Calculated properties

Crystal & Symmetry & System & Functional & Remark & Distance from the Mn atom to its nearest neighbour, P (charge +2) [Å] & Distance from the Mn atom to its nearest neighbour, P (charge +1) [Å] \\
\hline
tetragonal ordered In$_{0.5}$Al$_{0.5}$P & P$\bar{4}$m2 & Mn$_{\mathrm{i}}$ & DD-RSH-CAM & this charge state isn't settled & 2.45 & 2.44 \\